We ran r2SCAN on FeCo2BSn (P4/mmm) and found that its calculated band gap Eg is 0.00 eV.
We ran PBEsol on AlGaCO (R3m) (1 + 1 superlattice) and found that its calculated band gap Eg is 0.00 eV.